r2SCAN meta-GGA gives PtPd2Ni (R3m) a spin polarisation near the Fermi level of -38.02 % and a largest spin moment on one atom of 0.943 μB.
DFT (PBEsol) predicts that a (110) film of CoPt (about 11 Å thick) (remark: doubtful) has a spin polarisation near the Fermi level of -72.67 %.
DFT-LDA predicts that TiCo₂Mn (110) (Fm3̄m) (8.0 Å thick film) (remark: doubtful) has a spin polarisation near the Fermi level of 13.08 %.
DFT (PBEsol) gives the (111) surface of bcc Fe (Im-3m) (12.1 Å film) a spin polarisation near the Fermi level of 18.36 % and a largest spin moment on one atom of 2.760 μB.
DFT (PBE) predicts that Cu substituting for Co in TaCo2Al (P4/mmm) (25% Cu) (remark: doubtful: the run may have ended in a false, metastable or unconverged electronic or spin state) has a spin polarisation near the Fermi level of -1.09 %, a net spin moment of the cell of 0.242 μB and a largest spin moment on one atom of 0.200 μB.
PBE+D3(BJ) gives a nanosheet of CrCo₃O₈ (R3̄m) (2-layer-thick film) (remark: doubtful: differences from other cells or methods may come from unequal k-meshes, smearings or other settings) a spin polarisation near the Fermi level of -26.29 %.
DFT (PBEsol) gives Co3PtPd8Ni4 (R3m) a spin polarisation near the Fermi level of -54.05 % and a largest spin moment on one atom of 1.995 μB.
DFT (PBEsol) predicts that CoPt3Pd8Ni4 (R3m) has a spin polarisation near the Fermi level of -36.57 % and a largest spin moment on one atom of 2.001 μB.
r2SCAN+D3(BJ) gives MoVSeTe₃ (P3m1) a spin polarisation near the Fermi level of 29.75 % and a largest spin moment on one atom of 1.232 μB.
r2SCAN+rVV10 gives CoAs (cobalt monoarsenide) (Pnma) (remark: doubtful: the average over energy may be far from the value at the Fermi level itself, and can even change the other way) a spin polarisation near the Fermi level of 23.82 %.
DFT (PBEsol) gives CrPtTe₂ (112̄0) (P3̄m1) (4.2 Å thick film) (remark: doubtful) a spin polarisation near the Fermi level of 17.39 %.
DFT (PBEsol) gives IrCo6 (R-3) a spin polarisation near the Fermi level of -27.62 % and a largest spin moment on one atom of 1.502 μB.